Calculations on Ag2BC (P-6m2) with PBEsol (remark: doubtful: the cell and its end members may not have kept one structure) yield a ΔH_mix relative to AgB (P63/mmc) and AgC (P63/mmc) of -100.2 meV/atom.
Calculations on O substituting for F in Cs2PtF6 (Fm-3m) (4.17% O) with PBE yield a net spin magnetic moment per cell of 1 Bohr magnetons and a maximum local spin moment of 0.655 Bohr magnetons.